Relaxed structures from a DFT study of the reaction AlCl3* → AlCl2* + Cl* on Al-terminated θ-CuAl2(001) precovered with 6.8 I per nm²

They can include metastable forms and reference structures, such as a clean host or a free molecule. Learned potentials proposed many of the starting structures, and made any amorphous part.

A slab (Al64Cu24I10), relaxed in rev-vdW-DF2 with the first 48 atoms held:
98
Lattice="12.0884 0 0 0 12.0884 0 0 0 25" pbc="T T F"
Al 3.979 0.957 6
Al 10.023 0.957 6
Al 0.957 2.065 6
Al 7.001 2.065 6
Al 5.088 3.979 6
Al 11.132 3.979 6
Al 2.065 5.088 6
Al 8.11 5.088 6
Al 3.979 7.001 6
Al 10.023 7.001 6
Al 0.957 8.11 6
Al 7.001 8.11 6
Al 5.088 10.023 6
Al 11.132 10.023 6
Al 2.065 11.132 6
Al 8.11 11.132 6
Cu 0 0 7.218
Cu 6.044 0 7.218
Cu 3.022 3.022 7.218
Cu 9.066 3.022 7.218
Cu 0 6.044 7.218
Cu 6.044 6.044 7.218
Cu 3.022 9.066 7.218
Cu 9.066 9.066 7.218
Al 2.065 0.957 8.435
Al 8.11 0.957 8.435
Al 5.088 2.065 8.435
Al 11.132 2.065 8.435
Al 0.957 3.979 8.435
Al 7.001 3.979 8.435
Al 3.979 5.088 8.435
Al 10.023 5.088 8.435
Al 2.065 7.001 8.435
Al 8.11 7.001 8.435
Al 5.088 8.11 8.435
Al 11.132 8.11 8.435
Al 0.957 10.023 8.435
Al 7.001 10.023 8.435
Al 3.979 11.132 8.435
Al 10.023 11.132 8.435
Cu 0 0 9.653
Cu 6.044 0 9.653
Cu 3.022 3.022 9.653
Cu 9.066 3.022 9.653
Cu 0 6.044 9.653
Cu 6.044 6.044 9.653
Cu 3.022 9.066 9.653
Cu 9.066 9.066 9.653
Al 2.053 11.12 10.744
Al 3.945 0.941 10.84
Al 10.008 0.933 10.838
Al 0.925 2.084 10.784
Al 6.966 2.076 10.781
Al 3.945 7.006 10.801
Al 10.013 7.011 10.824
Al 7 8.095 10.806
Al 5.122 10.014 10.833
Al 5.077 3.948 10.851
Al 11.116 3.991 10.894
Al 2.018 5.093 10.883
Al 8.094 5.118 10.874
Al 0.929 8.144 10.868
Al 8.114 11.107 10.891
Al 11.119 10.046 10.961
Cu 6.004 0.011 12.079
Cu 2.979 2.991 12.146
Cu 9.012 3.031 12.066
Cu 5.958 6.049 12.073
Cu 3.084 9.11 12.104
Cu 0.009 0.03 12.185
Cu 12.006 6.099 12.189
Cu 9.086 9.014 12.252
Al 8.093 0.942 13.08
Al 3.841 5.17 13.081
Al 11.041 2.096 13.247
Al 6.91 3.912 13.168
Al 6.93 9.851 13.173
Al 4.997 1.993 13.309
Al 0.929 4.061 13.28
Al 7.921 6.871 13.325
Al 1.95 7.129 13.308
Al 9.947 4.929 13.361
Al 4.872 7.895 13.436
Al 1.726 10.788 13.416
Al 10.005 11.154 13.371
Al 4.349 11.031 13.516
Al 1.694 1.403 13.554
Al 10.59 7.588 13.67
I 0.906 9.032 15.161
I 7.062 5.248 15.508
I 10.275 3.227 15.603
I 1.704 5 15.65
I 6.308 10.811 15.607
I 5.003 2.208 15.888
I 4.353 7.702 15.993
I 10.05 11.232 15.954
I 1.447 0.95 16.091
I 10.118 7.234 16.225
